DFT results

1. the reaction SiHI2* → SiI2* + H* on Mo/Si-terminated tetragonal MoSi2(110): rev-vdW-DF2 Si-H distance in the transition state (breaking bond) 2.07 Å, magnitude of the transition state's imaginary frequency (rigid slab) 858 cm-1, net Bader charge on the adsorbate in the transition state -0.81 e, zero-point correction to the forward barrier -0.07 eV